Task: estimate the DFT (r2SCAN) result for Hf-doped Σ9 (221)[1-10] symmetric tilt grain boundary of fcc Cu (solute swapped for a Cu atom 1.6 Å from the plane of the boundary, one per 0.77 nm² of boundary area) (remark: this method missed its lab check).
Answer: segregation energy from a substitutional site in bulk Cu (negative if bound) -0.30 eV